We ran optB88-vdW//rev-vdW-DF2 on a layer of atomically adsorbed P on θ-CuAl₂(101) terminated by both Al and Cu (surface cell area 1.41 nm²) (remark: not checked against measurements; the surface itself rearranges) and found that its mean reaction energy per adsorbate for forming the adlayer from PH₃(g) and H₂(g), at 6.4 nm⁻² is -0.79 eV and its mean reaction energy per adsorbate for forming the adlayer from PH₃(g) and H₂(g), at 8.5 nm⁻² is -0.70 eV. When F adatom overlayer on Rh(100) (surface cell area 1.16 nm²) is calculated with rev-vdW-DF2 (remark: a forced packing, past saturation), the adlayer formation energy per adsorbate at 18.9/nm², with gas-phase F₂ as the reference state is -1.90 eV. When atomic carbon adsorbed as a layer on Al-terminated Ni₂Al₃(101̄1) (surface cell area 1.21 nm²) is calculated with r²SCAN+rVV10//rev-vdW-DF2 (remark: not checked against measurements; the surface itself rearranges; at best metastable in rev-vdW-DF2; lies above a mixture of thinner and denser layers in rev-vdW-DF2), the mean reaction energy per adsorbate for forming the adlayer from CH₄(g) and H₂(g), at 10.8 nm⁻² is 2.26 eV. We ran rev-vdW-DF2 on N(CH₃)₂-covered Al/Ru-terminated RuAl(110) (surface cell area 1.01 nm²) (remark: not checked against measurements) and found that its integral formation energy per adsorbate at 1.0 nm⁻² coverage, vs. CH₄(g), NH₃(g) and H₂(g) is 1.25 eV, its integral formation energy per adsorbate at 2.0 nm⁻² coverage, vs. CH₄(g), NH₃(g) and H₂(g) is 1.27 eV, its integral formation energy per adsorbate at 3.0 nm⁻² coverage, vs. CH₄(g), NH₃(g) and H₂(g) is 1.29 eV, its integral formation energy per adsorbate at 3.9 nm⁻² coverage, vs. CH₄(g), NH₃(g) and H₂(g) is 1.30 eV, its integral formation energy per adsorbate at 4.9 nm⁻² coverage, vs. CH₄(g), NH₃(g) and H₂(g) is 1.42 eV and its integral formation energy per adsorbate at 5.9 nm⁻² coverage, vs. CH₄(g), NH₃(g) and H₂(g) is 1.77 eV. When an adlayer of Cp on Al-terminated D023-ZrAl3(110) (surface cell area 1.47 nm²) is calculated with RPBE//rev-vdW-DF2 (remark: not checked against measurements), the mean reaction energy per adsorbate for forming the adlayer from CH₄(g) and H₂(g), at 0.7 nm⁻² is 6.12 eV, the mean reaction energy per adsorbate for forming the adlayer from CH₄(g) and H₂(g), at 1.4 nm⁻² is 6.17 eV, the mean reaction energy per adsorbate for forming the adlayer from CH₄(g) and H₂(g), at 2.0 nm⁻² is 6.25 eV, the mean reaction energy per adsorbate for forming the adlayer from CH₄(g) and H₂(g), at 2.7 nm⁻² is 6.41 eV, the mean reaction energy per adsorbate for forming the adlayer from CH₄(g) and H₂(g), at 3.4 nm⁻² is 6.64 eV and the mean reaction energy per adsorbate for forming the adlayer from CH₄(g) and H₂(g), at 4.1 nm⁻² is 6.83 eV.